Computed values

rhombohedral Cu3PtTa2 in R-3m, No. 166 by EAM (force field) -> V/N 14.0 Å³/atom
tetragonal Cu2NiTa in P4/mmm, No. 123 by HSE -> theoretical band-gap energy 0.00 eV
rhombohedral HITeTi in R3m, No. 160 by TASK -> theoretical band-gap energy 1.29 eV
orthorhombic Al3Nb2Pt in Cmmm, No. 65, (001) plane strained biaxially by +2% by BEEF-vdW (remark: without LO-TO splitting) -> ω_max(Γ) 333 cm⁻¹
hexagonal CrO2Sn in P63/mmc, No. 194 by HSE -> theoretical band-gap energy 0.00 eV
PbBi2ZrO6 in R3 by r²SCAN -> electron effective mass 0.84 m_0
VRh2Ir in Ama2 by PET-OMat-S (machine-learned potential) (remark: without LO-TO splitting) -> ω_max(Γ) 256 cm⁻¹
rhombohedral As2CdPb2 in R-3m, No. 166 by HSE12s -> theoretical band-gap energy 0.00 eV
tetragonal Au2O8Pb5 in I4/mmm, No. 139 by r2SCAN+rVV10 -> formation energy per atom -0.85 eV atom⁻¹
tetragonal CNNb2W2 in I-4m2, No. 119 by GGA-PBEsol -> in-plane ρλ product 11.05 10⁻¹⁶ Ω m², out-of-plane (c-axis) ρλ product 13.88 10⁻¹⁶ Ω m², Poisson's ratio (Voigt–Reuss–Hill average) 0.265, isotropic aggregate VP 6.428 km/s, vt (polycrystal) 3.634 km/s, Debye temperature ΘD from the average sound velocity 517.5 K
rhombohedral ordered Hg0.4Zn0.6S in R3m, No. 160 by GGA-PBEsol -> lowest zone-centre optic mode frequency (negative when imaginary) 22.94 cm⁻¹
V2In in I4/mmm, -3% biaxial strain in the (001) plane by PET-MAD-S 1.6 (machine-learned potential) -> strain energy per atom 18.13 meV atom⁻¹, mean in-plane stress (negative in compression) -6.330 GPa
tetragonal Hf2OTi2 in P4/mmm, No. 123 by r²SCAN (remark: without LO-TO splitting) -> ω_max(Γ) 471 cm⁻¹
tetragonal CdPb4S3Se2 in I4mm, No. 107 by r²SCAN -> lowest zone-centre optic mode frequency (negative when imaginary) -25.63 cm⁻¹
trigonal AlHgIS in P3m1, No. 156 by LDA -> electron effective mass 0.28 m_0
tetragonal BaCu2Mg2 in I4/mmm, No. 139 by LDA -> density of states within about 0.2 eV of the Fermi energy 0.570 states/eV per atom
V5Mo in P-3m1, +2.4% biaxial strain in the (0001) plane by optB88-vdW -> density of states within about 0.2 eV of the Fermi energy 1.391 states/eV per atom, mean in-plane stress (negative in compression) 3.557 GPa
MgAu2ZnAl in P3m1 by r²SCAN -> resistivity ρ at 300 K 8.2 uOhm cm
orthorhombic Mg2O3Zn in Immm, No. 71, +1.6% axial strain along [001] at fixed cross-section by GGA-PBEsol -> theoretical band-gap energy 2.72 eV
CsMg4P3 in P4/mmm by GGA-PBEsol -> static relative permittivity 13.3
rhombohedral AuBa2ClO2 in R-3m, No. 166, (11-20) plane strained biaxially by +2% by GGA-PBEsol -> strain energy per atom 3.874 meV atom⁻¹, mean in-plane stress (negative in compression) 1.222 GPa
tetragonal Ir2NiW in I4/mmm, No. 139 by HSE -> lowest zone-centre optic mode frequency (negative when imaginary) 115.3 cm⁻¹
orthorhombic AlCr2Fe in Pmmm, No. 47, biaxially strained by +2.4% in the (001) plane, cell otherwise fixed by r²SCAN -> magnetic moment 0.40 μB/atom
orthorhombic ordered Ga0.75Al0.25Sb0.25As0.75 in Pmm2, No. 25 by GGA-PBEsol -> VRH shear modulus G 38.29 GPa, modulus of elasticity (Hill average) 95.75 GPa, Poisson's ratio (Voigt–Reuss–Hill average) 0.250, empirical-model Hv 5.782 GPa, isotropic aggregate VP 4.791 km/s
3R-tungsten disulfide in R3m, No. 160 by LDA (VWN) -> theoretical band-gap energy 0.96 eV [lab value: optical gap 2.07 eV (3R)]
tetragonal BiIn2Ni4SbTi4 in I-4, No. 82, biaxially strained by -1.5% in the (001) plane, cell otherwise fixed by HSEsol -> lowest zone-centre optic mode frequency (negative when imaginary) 98.16 cm⁻¹
trigonal ordered Mg0.375Hg0.125Zn0.5Te in P3m1, No. 156 by r²SCAN -> V/N 31.4 Å³/atom
monoclinic hafnium triselenide in P21/m, No. 11, (001) plane strained biaxially by -1.5% by HSE06+D3(BJ) -> strain energy per atom 5.221 meV atom⁻¹
orthorhombic F3KLi2 in Immm, No. 71, (010) plane strained biaxially by +0.8% by GGA-PBEsol -> strain energy per atom 0.368 meV atom⁻¹, mean in-plane stress (negative in compression) 0.630 GPa
monoclinic Al6AsP2Sb3 in C2/m, No. 12 by HSE -> formation energy per atom -0.15 eV atom⁻¹
Ba2CaSnSe2S2 in P2/m by r²SCAN -> electron effective mass 0.45 m_0
tetragonal CHf3N3Ti in P4mm, No. 99 by PET-OMAD-S (machine-learned potential) (remark: without LO-TO splitting) -> ω_max(Γ) 639 cm⁻¹